4H-polytype SiC(0001̄) with a single H on each top C atom, after it has adsorbed 24.4 O per nm², reaction 1/2 O2(g) → O(surface), surface unit cell of 0.98 nm² | rev-vdW-DF2//r²SCAN+rVV10 (remark: r2SCAN+rVV10 missed its lab check on metals; a rebuilt layer, which a real surface needn't reach; on the hexagonally stacked one of this polytype's two terraces) | integral reaction energy at this coverage, averaged from zero coverage -3.04 eV | mean differential reaction energy over the coverage step from 12.2 per nm² to this coverage -2.94 eV
amorphous In-Ga-Zn oxide (In:Ga:Zn = 5:1:3), In atom (neighbours O at 2.11, 2.12, 2.13, 2.14 and 2.21 Å; nearest metal In at 3.09 Å; 5.58 Å from the defect) at an O vacancy holding one H (charge 0; as H on metal; the missing O was bonded to 1 Ga and 2 Zn; nearest metals Zn at 1.6 Å, Zn at 2.0 Å, Ga at 2.3 Å, In at 3.1 Å and Ga at 3.4 Å) | r2SCAN meta-GGA (remark: not checked against measurements; a learned potential made the glass; it may ionize in a larger cell; this method's Ga and In couplings were 30 to 70% too small in two measured radicals; the isotropic part lacks core polarization; this form is never the stable one in HSE06) | Fermi contact term for ¹¹⁵In 327 MHz | ¹¹⁵In HFCC (smallest-magnitude principal component) 303 MHz | ¹¹⁵In hyperfine coupling tensor principal component (intermediate in magnitude) 305 MHz | largest-magnitude eigenvalue of the In-115 hyperfine matrix 371 MHz
reaction Si₃H₈* → SiH₃SiH₂* + SiH₃* on Ni/Si-terminated NiSi(111) precovered with 2.6 PF₃ per nm², 1.16 nm² surface supercell | harmonic transition-state theory on rev-vdW-DF2 (remark: this method missed its lab check on clean surfaces' barriers; the layer rearranges into a higher form than its reference, and a lower one may exist; a lower path, on which other bonds change too, may exist) | lg(k_rev/s⁻¹) at 300 °C, site-normalised, unit coverages -8.1 | log10 of the reactive uptake coefficient at 300 °C, excluding site blocking by the layer -10.7
initially bare cubic TaN(100), then modified (added O: 10.4 per nm²), recoil ejection of O from the surface, O recoil perpendicular to and away from the surface, outermost site, 2 O–Ta surface bonds, cell area 0.77 nm², 0 K | r2SCAN meta-GGA (remark: not checked against measurements) | energy to remove a neutral O atom to infinity without relaxation 8.77 eV
Pd_4 on Si(111) terminated with 1 ML CH₃, counted as one CH₃ per top Si atom, prior to any reaction with the substrate | HSE06+D3(BJ)//r²SCAN+rVV10 (remark: the same calculation in r2SCAN+rVV10 missed its lab check; an atom lies within the surface; the lowest form lies wholly beneath the top layer; the two forms lie at unlike depths, so it's no preference of shape; the flat form isn't level) | flat-lying to heaped or upright conversion energy 7.25 eV
fluorinated (001) surface of monoclinic HfO₂ with a bridging F coverage of 7.6 nm⁻², surface Hf atom (bonded to 4 O and 2 F, and to O of the adsorbate; 1.1 Å below the adsorbate-free surface's top heavy atom) beside intact adsorbed O3, surface coverage 0.95 nm⁻² | r²SCAN+rVV10 (remark: one of several forms of this termination; the surface is metastable, as it has a lower form) | length of the shortest hafnium–oxygen bond 1.94 Å | length of the longest hafnium–oxygen bond 2.20 Å | length of the shortest hafnium–fluorine bond 2.09 Å | length of the longest hafnium–fluorine bond 2.14 Å | d(Hf–O_ads) 2.40 Å
rhombohedral LaAlO₃ (R3̄c), Hf-for-Al substitution complexed with a Mg-for-Al substitution, charge state 0 | r2SCAN meta-GGA (remark: such values missed their lab check) | initial-state O 1s core-level binding energy shift relative to the pristine crystal for an atom 3.9 Å from the defect center (higher value of 2 inequivalent site types at that distance) 0.37 eV
copper adatom on silver (100) | transition-state theory on PBEsol with r²SCAN+rVV10's prefactor (remark: the same calculation in r2SCAN+rVV10 missed its lab check on barriers; the prefactor is assumed, and may be tenfold off) | adatom-surface atom exchange rate per path at 25 °C 1300 s⁻¹ | adatom-surface atom exchange rate per path at 100 °C 110000 s⁻¹ | adatom-surface atom exchange rate per path at 250 °C 1.5e+07 s⁻¹ | adatom-surface atom exchange rate per path at 400 °C 2.5e+08 s⁻¹
diamond-cubic Ge (Fd-3m), Ga on Ge's site next to N on Ge's site, at the measured lattice, charge -1, spin 1/2, about C3v symmetry, nucleus: Ga with 1 N at 2.14 Å and 3 Ge at 2.48 Å, part of the defect, 3.4 Å from the atom with the most spin | DD-PBE0 on HSE06 geometries (remark: the cell is far too small for this state; sensitive to the k-mesh) | N↑ − N↓ in the atom's Voronoi cell 0.021 electrons
amorphous In-Ga-Zn oxide (In:Ga:Zn = 1:2:1), O atom (bonded to 1 In and 3 Zn; 3.23 Å from the defect) at an O vacancy holding one H (charge +1; as H on metal; the missing O was bonded to 2 In, 1 Ga and 1 Zn; nearest metals Zn at 2.0 Å, In at 2.2 Å, In at 2.3 Å, Ga at 2.5 Å and In at 3.3 Å) | r2SCAN meta-GGA (remark: not checked against measurements; a learned potential made the glass; without the cell's charged background, about 0.2 eV higher per unit of positive charge; with the core hole its sign may differ) | initial-state O 1s core-level shift (CLS) from the mean O binding energy in the defect-free film 0.39 eV | O 1s BE shift (initial state only, same atom, defective minus pristine) 0.03 eV
tetragonal SrTiO₃, Ti vacancy, overall spin moment 1 μB when the defect charge is -1, 0 μB when it is -2, metastable arrangement when it is -1 | HISS + one-dimensional multiphonon theory with HSE06 coupling (remark: one charge is never the lowest (negative U); depends on the cell's size; may include a distortion of the host itself; from an extrapolated curve; other routes probably dominate; such values missed their lab check badly, and real capture can be far faster) | direct nonradiative multiphonon hole capture cross section at T = 300 K, initial charge state -2 8.2e-15 cm²
gaseous MoO2(OOH)F | ωB97X-D3(BJ) | electric dipole moment 2.69 D